Si(001)-(2×1):Cl surface, apart from the reacting sites, reaction Cl* + H* → HCl(g) (recombinative desorption) at the two atoms of one dimer (Ge-Cl and Ge-H), surface cell area 2.36 nm²
functional: r2SCAN+rVV10
remark: this method missed its lab check on barriers
activation barrier: 1.73 eV
reverse barrier (from the adsorbed products): 0.08 eV
overall barrier (largest rise from any state to a later one, desorption included): 2.11 eV

β-Si$_3$N$_4$(0001) with NH$_2$ and NH coverages of 6.0 and 6.0 nm⁻², etch step (*N)2(*NH)SiH + HF(g) → (*N)2SiHF···*NH2 (HF adding across the Si-N back bond (to *NH)), 1.50 nm² supercell
functional: HSE06-D3(BJ)//r2SCAN+rVV10 with a ωB97M-V cluster correction
remark: r2SCAN+rVV10 missed its lab check on barriers; a higher saddle may lie on the way
activation barrier (from the adsorbed state): 1.19 eV
transition-state energy (relative to the separated reactants): 0.48 eV
reverse barrier: 0.40 eV

methylated amorphous SiO2 (a model of SiOCH), with 2.8 Si-CH3 and 1.4 OH per nm², reaction O-H* + SiMe3(NEt2) → O-SiMe3* + HNEt2 (SiMe3(NEt2) = (diethylamino)trimethylsilane), 1.45 nm² cell
functional: r2SCAN+rVV10
remark: this method missed its lab check on barriers; one patch of a glass that a learned potential made; the slab may have a lower form
activation barrier (from the adsorbed state): 0.50 eV
transition-state energy (relative to the separated reactants): -0.38 eV

Si(100)-(2×1), with one H on each dimer atom, etch step (*Ge)(*Si)(*SiH)SiH + HCl(g) → (*Si)(*SiH)SiHCl + *GeH (HCl breaking the Si-Ge back bond; Ge in place of one of the site's Si neighbours), 1.18 nm² cell
functional: ωB97M-V//r2SCAN+rVV10 with a CCSD(T) cluster correction
remark: r2SCAN+rVV10 missed its lab check on barriers; a lower path may exist
activation barrier (from the adsorbed state): 1.61 eV
transition-state energy (relative to the separated reactants): 1.43 eV
reverse barrier: 1.43 eV
overall barrier (largest rise from any state to a later one): 1.61 eV

bare TiN(100), reaction [C5H4N]* + Ru(PhEt)(Et-chd) → [C5H4N]Ru(PhEt)* + Et-chd (Ru(PhEt)(Et-chd) = (1-ethyl-1,4-cyclohexadiene)(ethylbenzene)ruthenium) at a full inhibitor layer of pyridine (bound by pyridine → C5H4N* + ½ H2; 4.5 per nm²), less one molecule per cell,, 1.78 nm² cell
functional: rev-vdW-DF2//r2SCAN+rVV10
remark: not checked against measurements; from a constrained structure, not a true saddle; its electronic state is in doubt
activation barrier (from the adsorbed state): 5.35 eV

bare germanium (001) wafer surface, 2×1 reconstructed, reaction PH3(g) → PH2* + H* (dissociative adsorption; PH2 goes to the Ga atom and H to the Ge atom) at the two atoms of one dimer (bare Ge and bare Ga), surface cell area 2.56 nm²
functional: rev-vdW-DF2//r2SCAN+rVV10
remark: r2SCAN+rVV10 missed its lab check on barriers; the adsorbed state is at another site
activation barrier (from the adsorbed state): 1.16 eV

monoclinic ZrO$_2$($\bar{1}$11), hydroxylated (4.5 bridging OH per nm²), reaction O-H* + RuCpEt(CO)2 → O-Ru(C5H5)(CO)2* + C2H6 (RuCpEt(CO)2 = dicarbonyl(cyclopentadienyl)(ethyl)ruthenium), 1.33 nm² surface unit cell
functional: r2SCAN+rVV10
remark: this method missed its lab check on barriers; the saddle may be that of another motion
activation barrier (from the adsorbed state): 1.80 eV
transition-state energy (relative to the separated reactants): 0.84 eV